DFT results

Formula, Space group, Case, Method, Result, measured
trigonal calcium magnesium arsenide (CaMg2As2), P-3m1, -, DFT (r2SCAN), density 3.40 g/cm³; formation energy with respect to competing phases -107 meV per atom; atomization energy per atom 3.39 eV/atom, "density 3.4 g/cm³ (Al2CaSi2 type, X-ray density)"
rhombohedral intermetallic Ti3Nb3Sn2, R32, -, DFT (r2SCAN), density 7.48 g/cm³; formation energy with respect to competing phases 44 meV per atom; atomization energy per atom 5.24 eV/atom; DOS at E_F 1.25 per eV per atom, -
tetragonal intermetallic Ti2NbBi, P42/mmc, -, DFT (r2SCAN), density 8.74 g/cm³; formation energy with respect to competing phases 77 meV per atom; atomization energy per atom 4.63 eV/atom; DOS at E_F 0.75 per eV per atom, -
HgP, R-3m, -, DFT (r2SCAN), density 7.93 g/cm³, -
rhombohedral lithium antimonate (LiSbO3), R3c, no spin, r²SCAN+rVV10, density 5.79 g/cm³; atomization energy per atom 4.49 eV/atom, -
monoclinic intermetallic BaSn2Bi, Cm, -, DFT (r2SCAN), density 7.26 g/cm³; formation energy with respect to competing phases 60 meV per atom; atomization energy per atom 3.21 eV/atom; DOS at E_F 0.46 per eV per atom, -
tetragonal intermetallic Pd2InAl, P4/mmm, -, DFT (r2SCAN), density 9.30 g/cm³; formation energy with respect to competing phases 14 meV per atom; atomization energy per atom 4.28 eV/atom; DOS at E_F 0.31 per eV per atom, -
monoclinic cesium sodium vanadium oxide (Cs2NaVO4), P21/m, -, DFT (r2SCAN), density 4.33 g/cm³; formation energy with respect to competing phases -33 meV per atom; atomization energy per atom 4.69 eV/atom, -
AgZn2InS4, I-42m, -, r²SCAN+rVV10, density 4.63 g/cm³; formation energy with respect to competing phases 17 meV per atom; atomization energy per atom 3.42 eV/atom, -
rhombohedral zirconium oxide (Zr4O), R-3, -, DFT (r2SCAN), density 6.61 g/cm³; formation energy with respect to competing phases 0 meV per atom; atomization energy per atom 6.33 eV/atom; DOS at E_F 0.34 per eV per atom, -
Ru11IrO48, C2, -, r²SCAN+rVV10, density 3.99 g/cm³; formation energy with respect to competing phases 113 meV per atom; atomization energy per atom 4.28 eV/atom, -
cubic hafnium ruthenium oxide (Hf7RuO16), Fm-3m, -, r²SCAN0, density 10.63 g/cm³; formation energy with respect to competing phases 117 meV per atom, -
hexagonal intermetallic Sc3Al, P63/mmc, -, DFT (r2SCAN), density 3.08 g/cm³; formation energy with respect to competing phases -13 meV per atom; atomization energy per atom 4.21 eV/atom; DOS at E_F 0.84 per eV per atom, -
cubic silver telluride (AgTe2), Pa-3, -, r²SCAN+rVV10, density 7.15 g/cm³; formation energy with respect to competing phases 10 meV per atom; atomization energy per atom 2.76 eV/atom; DOS at E_F 0.59 per eV per atom, -
triclinic Lu8CuGe3O20, P1, -, DFT (r2SCAN), density 7.82 g/cm³; formation energy with respect to competing phases 82 meV per atom; atomization energy per atom 6.29 eV/atom, -
triclinic MgCd16Zn16Te24Se8, P1, no spin, r²SCAN+rVV10, density 5.68 g/cm³; atomization energy per atom 2.57 eV/atom, -
PdGa3(NO2)4(NO3)16, C2, -, r²SCAN+rVV10, density 2.59 g/cm³; formation energy with respect to competing phases 13 meV per atom; atomization energy per atom 3.76 eV/atom, -
monoclinic calcium magnesium phosphide (Ca2Mg2P3), C2/m, -, r²SCAN+rVV10, density 2.44 g/cm³; formation energy with respect to competing phases 47 meV per atom; atomization energy per atom 3.81 eV/atom, -
cubic Zn4OS3, P-43m, -, r²SCAN+rVV10, density 4.51 g/cm³; formation energy with respect to competing phases 77 meV per atom; atomization energy per atom 3.40 eV/atom, -
rhombohedral intermetallic Sr3Au2, R-3, -, r²SCAN+rVV10, density 6.70 g/cm³; formation energy with respect to competing phases -9 meV per atom; atomization energy per atom 3.35 eV/atom; DOS at E_F 0.54 per eV per atom, -
fcc lanthanum, Fm-3m, no spin, DFT (r2SCAN), density 6.25 g/cm³; atomization energy per atom 3.92 eV/atom; DOS at E_F 1.967 per eV per atom, "La (P63/mmc): cohesive energy 4.47 eV per atom (0 K); La (β, Fm-3m): density 6.17 g/cm³ (293 K)"
Cd2CoBr6, P-31m, -, r²SCAN+rVV10, density 5.14 g/cm³; formation energy with respect to competing phases 12 meV per atom; atomization energy per atom 2.73 eV/atom, -
tetragonal indium monoxide (InO), I4/mmm, -, DFT (r2SCAN), density 5.96 g/cm³; formation energy with respect to competing phases -4 meV per atom; atomization energy per atom 4.15 eV/atom, -
trigonal intermetallic Ti2Re, P-3m1, -, r²SCAN+rVV10, density 10.09 g/cm³; formation energy with respect to competing phases 2 meV per atom; atomization energy per atom 6.28 eV/atom; DOS at E_F 0.84 per eV per atom, -
orthorhombic sodium copper phosphide (Na2CuP), Cmcm, -, DFT (r2SCAN), density 3.01 g/cm³; formation energy with respect to competing phases -37 meV per atom; atomization energy per atom 2.83 eV/atom, -
tetragonal intermetallic Ho2CoGa8, P4/mmm, -, DFT (r2SCAN), density 8.20 g/cm³; formation energy with respect to competing phases 10 meV per atom; DOS at E_F 0.32 per eV per atom, -
monoclinic SrZrSi2O7, P21/c, -, DFT (r2SCAN), density 3.91 g/cm³; formation energy with respect to competing phases 9 meV per atom; atomization energy per atom 6.68 eV/atom, -
triclinic Cd7Si8SbAs4P12, P1, -, r²SCANh, density 4.26 g/cm³; formation energy with respect to competing phases 73 meV per atom, -
Mn6Ga29, P-1, -, DFT (r2SCAN), density 6.70 g/cm³; formation energy with respect to competing phases 51 meV per atom; atomization energy per atom 2.97 eV/atom; DOS at E_F 0.18 per eV per atom, -
rhombohedral scandium hafnium niobium carbide (ScHfNb2C4), R3m, -, DFT (r2SCAN), density 8.01 g/cm³; formation energy with respect to competing phases 44 meV per atom; atomization energy per atom 7.49 eV/atom; DOS at E_F 0.27 per eV per atom, -
2H-WS2, P63/mmc, -, rev-vdW-DF2, density 7.61 g/cm³; formation energy with respect to competing phases -893 meV per atom, density 7.5 g/cm³ (C7)
TiTa2, P42/mnm, -, DFT (r2SCAN), density 12.80 g/cm³; formation energy with respect to competing phases 49 meV per atom; atomization energy per atom 6.82 eV/atom; DOS at E_F 1.06 per eV per atom, -